Simulation summary

Within HSE06, a regular O atom (as a self-trapping site) near the interface of amorphous Al2O3 on amorphous InGa3Zn2O8 (at a depth of 0.1 Å in amorphous InGa3Zn2O8 from interface 1, with 1 Al and 1 Ga nearest neighbors) (remark: one site in one model; shallow levels aren't counted) is found to have an equilibrium charge state over the entire bandgap of amorphous InGa3Zn2O8 of 0.00 e.